Compound	Symmetry	Case	Theory	Remark	ΔE_f [eV/atom]
Mn2RuAuSb2	P-4m2, no. 115	-	LDA	-	0.21
Co3CuAl4	P2/m, no. 10	-	GGA-PBEsol	-	-0.42
Ir4Zn3Sn	I4/mmm, no. 139	-	LDA	-	-0.17
MgVRh2	Fm-3m	-	LDA	doubtful: it includes the strain energy of another functional's geometry	-0.38
Mg2TiSiN4	Pmc21	-	SevenNet-l3i5 (machine-learned potential)	-	-1.23
MnPd2PtNi4	P4/mmm, no. 123	-	SevenNet-l3i5 (machine-learned potential)	-	-0.05
SnPtS4	P2/m, no. 10	-	LDA	doubtful: it relaxed to a cell whose proportions differ from the given one's by over 8%	-0.55
Co3GeSi	Cmcm, no. 63	ferromagnetic	LDA	doubtful: it includes the strain energy of another functional's geometry	-0.31
HfRhCuZn	I-4m2, no. 119	-	PET-OMat-S (machine-learned potential)	-	-0.44
Mo2RuNiSi2	Ima2, no. 46	-	GGA-PBEsol	-	-0.11
Mn2Al5Ga	Pbam, no. 55	-	PET-OMat-S (machine-learned potential)	not the ground state	-0.15
Cs2MgSi	Cmcm, no. 63	-	LDA	-	-0.08